Simulation summary

DFT-r2SCAN gives Ag2Cr2O7 (C2/m) a NN Cr–O separation of 1.63 angstrom and a NN Ag–O separation of 2.29 angstrom.
DFT-r2SCAN predicts that V4BC2 (Cmcm) has a NN V–C separation of 1.98 angstrom and a NN V–B separation of 2.12 angstrom.
DFT-r2SCAN gives Mn3Te2Se2 (C2/m) a NN Mn–Se separation of 2.52 angstrom and a NN Mn–Te separation of 2.83 angstrom.
DFT-r2SCAN gives Ra2YNbO6 (Fm-3m) a NN Nb–O separation of 2.01 angstrom, a NN Y–O separation of 2.26 angstrom and a NN Ra–O separation of 3.02 angstrom.
DFT-r2SCAN gives Sc2TiPd9 (P4/mmm) a first-neighbor distance r(Pd–Pd) of 2.73 angstrom, a NN Ti–Pd separation of 2.73 angstrom and a NN Sc–Pd separation of 2.79 angstrom.
r2SCAN+rVV10 predicts that CsPu2Br5 (Immm) has a NN Pu–Br separation of 2.99 angstrom and a NN Cs–Br separation of 3.75 angstrom.
DFT-r2SCAN gives Ca5Rh19P12 (P-62m) a NN Rh–P separation of 2.27 angstrom and a NN Ca–P separation of 2.95 angstrom.
r2SCAN+rVV10 predicts that TlH2Br3 (C2/c) has a NN H–Br separation of 1.53 angstrom and a NN Tl–Br separation of 3.23 angstrom.
DFT-r2SCAN gives VMnB2 (Amm2) a first-neighbor distance r(B–B) of 1.79 angstrom, a NN Mn–B separation of 2.21 angstrom and a NN V–B separation of 2.21 angstrom.
r2SCAN+U predicts that Sr2NiFeO6 (Fm-3m) has a NN Fe–O separation of 1.89 angstrom, a NN Ni–O separation of 1.93 angstrom and a NN Sr–O separation of 2.71 angstrom.
DFT-r2SCAN gives Ca3In11 (Immm) a first-neighbor distance r(In–In) of 2.83 angstrom and a NN Ca–In separation of 3.42 angstrom.
DFT-r2SCAN predicts that Ti5Zn2Ga (I4/mmm) has a NN Ti–Zn separation of 2.79 angstrom and a NN Ti–Ga separation of 2.81 angstrom.
DFT-r2SCAN gives Rh2ZrAl (Fm-3m) a NN Rh–Al separation of 2.73 angstrom and a NN Rh–Zr separation of 2.73 angstrom.
r2SCAN+U+rVV10 predicts that CrVO2Br2 (Pmm2) has a NN Cr–O separation of 1.97 angstrom, a NN V–O separation of 1.98 angstrom, a NN Cr–Br separation of 2.48 angstrom and a NN V–Br separation of 2.52 angstrom.
r2SCAN+rVV10 predicts that RbIn2PuI6 (R3) has a NN Pu–I separation of 3.09 angstrom, a NN In–I separation of 3.39 angstrom and a NN Rb–I separation of 3.54 angstrom.
r2SCAN+rVV10 gives C13H13OP (Pc) a NN C–H separation of 1.08 angstrom, a first-neighbor distance r(C–C) of 1.39 angstrom, a NN H–P separation of 1.42 angstrom and a NN P–O separation of 1.50 angstrom.
DFT-r2SCAN gives Au8Zn3Al2 (Cmmm) a NN Au–Al separation of 2.62 angstrom and a NN Au–Zn separation of 2.65 angstrom.
r2SCAN+rVV10 gives La2YBi2 (P4/mbm) a NN Y–Bi separation of 3.25 angstrom and a NN La–Bi separation of 3.27 angstrom.
DFT-r2SCAN gives Hf3AlB8 (P6/mmm) a first-neighbor distance r(B–B) of 1.79 angstrom, a NN Al–B separation of 2.41 angstrom and a NN Hf–B separation of 2.49 angstrom.
r2SCAN+rVV10 predicts that In3SnS6 (P21/m) has a NN In–S separation of 2.50 angstrom and a NN Sn–S separation of 2.63 angstrom.
DFT-r2SCAN gives Sr2CaSn8 (C2/m) a first-neighbor distance r(Sn–Sn) of 2.94 angstrom, a NN Ca–Sn separation of 3.15 angstrom and a NN Sr–Sn separation of 3.29 angstrom.
DFT-r2SCAN gives TiNiPd6 (P4/mmm) a first-neighbor distance r(Pd–Pd) of 2.73 angstrom, a NN Ti–Pd separation of 2.73 angstrom and a NN Ni–Pd separation of 2.74 angstrom.
DFT-r2SCAN gives Sr2RhPt3As4 (P-4m2) a NN Pt–As separation of 2.53 angstrom, a NN Rh–As separation of 2.55 angstrom and a NN Sr–As separation of 3.30 angstrom.
DFT-r2SCAN gives Zr2TiNi2Pd2As4 (Pm) a NN Ni–As separation of 2.34 angstrom, a NN Pd–As separation of 2.47 angstrom, a NN Zr–As separation of 2.65 angstrom and a NN Ti–As separation of 2.71 angstrom.
r2SCAN+U predicts that NiCmO3 (Pnma) has a NN Ni–O separation of 1.96 angstrom and a Cm–O nearest-neighbor distance of 2.31 angstrom.
r2SCAN+rVV10 predicts that K8Bi2Se (Immm) has a NN K–Se separation of 3.25 angstrom, a first-neighbor distance r(K–K) of 3.49 angstrom and a NN K–Bi separation of 3.63 angstrom.
r2SCAN+rVV10 predicts that C10H20ClNO3 (Cc) has a NN H–O separation of 0.98 angstrom, a NN C–H separation of 1.08 angstrom, a NN C–O separation of 1.21 angstrom, a NN C–N separation of 1.49 angstrom and a NN H–Cl separation of 1.96 angstrom.
r2SCAN+rVV10 gives Na3PaPu2Te6 (C2/m) a NN Pa–Te separation of 3.11 angstrom, a NN Pu–Te separation of 3.17 angstrom and a NN Na–Te separation of 3.21 angstrom.
r2SCAN+U predicts that CsZnPuCl6 (P312) has a NN Zn–Cl separation of 2.48 angstrom, a NN Pu–Cl separation of 2.74 angstrom and a NN Cs–Cl separation of 3.49 angstrom.
DFT-r2SCAN predicts that PaU2S6 (Immm) has a NN Pa–S separation of 2.78 angstrom and a NN U–S separation of 2.83 angstrom.
r2SCAN+U gives KCu(HSeO3)2Br (P2/c) a NN H–O separation of 1.00 angstrom, a NN Se–O separation of 1.70 angstrom, a NN Cu–O separation of 1.97 angstrom, a NN Cu–Br separation of 2.76 angstrom and a NN K–O separation of 2.84 angstrom.
DFT-r2SCAN gives NiSi3 (P21/m) a NN Ni–Si separation of 2.28 angstrom.